DFT results

Task: estimate the DFT-PBEsol result for a (11-20)-oriented slab of Mg2InN (ca. 8 Å thick, in the ordered crystal's own setting) (remark: doubtful).
Answer: density of states within about 0.2 eV of the Fermi level 0.285 states/eV per atom

Q: What does N12 give for a neutral S-on-Pb antisite (next to 5 S and 1 Se) in Pb4S3Se (space group Fmm2) (32-atom cell, from the pure elements) (remark: doubtful: it includes the strain energy of another functional's geometry)?
A: The defect formation energy is 2.91 eV.

Q: What does N12 give for Ca3Zn2Ga (space group P4/mmm) (remark: doubtful: it includes the strain energy of another functional's geometry)?
A: The energy of formation is -0.22 eV/atom.

Task: estimate the TM result for the (10-10) BaPdO3 surface (space group P63mc) (t_film = 19.6 Å) (remark: doubtful: it includes the strain energy of another functional's geometry).
Answer: surface energy 0.60 J/m2

Task: estimate the r2SCAN+D3(BJ)+SOC result for the Pt(i)^× defect in Pt5ZnAs (space group P4/mmm) (28-atom host supercell, chemical potentials taken from the elemental phases) (remark: doubtful: it includes the strain energy of another functional's geometry).
Answer: defect formation energy 2.01 eV

Q: What does DFT-r2SCAN give for a neutral Sn-on-Pb antisite (site 1 of 2) in SnPbS2 (space group Pmmm) (24-atom cell)?
A: The mean outward shift of the defect site's first shell of neighbours is -0.043 Å and the largest shift of a host atom is 0.046 Å.

Q: What does PBEsol+U give for Dy2Pd2Cd (space group P4/mbm)?
A: The net moment is 2.07 μB/atom.

Task: estimate the DFT-PBEsol result for the (11-20) Mg4Pd3Au surface (space group R-3m) (t_film = 11.2 Å).
Answer: work function 4.16 eV